First-principles data

| Formula | Case | Theory | Remark | Nuclear quadrupole interaction constant C_Q(¹¹⁵In) [MHz] |
|---|---|---|---|---|
| a-InGaZnO4 cooled at a rate of 3 × 10¹² K/s | In atom (bonded to 4 O and 1 H; to 5 O without the defect; 2.27 Å from the defect) at an O vacancy holding two H (charge +2; as one H on metal and a hydroxyl; the missing O was bonded to 2 In, 1 Ga and 1 Zn; nearest metals Ga at 1.9 Å, Zn at 2.1 Å, In at 2.3 Å, In at 2.5 Å and Zn at 3.3 Å) | LAK on r²SCAN geometries | such values missed their lab check, which had only other elements; a learned potential made the glass | 317 |
| amorphous 2:2:1 indium-gallium-zinc oxide | In atom (bonded to 5 O; 3.03 Å from the defect) at interstitial H (charge -1; as H on metal; nearest metals Zn at 1.6 Å, In at 1.9 Å, In at 3.0 Å, Zn at 3.3 Å and Zn at 3.3 Å) | LAK on r²SCAN geometries | such values missed their lab check, which had only other elements; a learned potential made the glass; usually not the lowest form at this charge; includes a lasting rearrangement of the glass | 319 |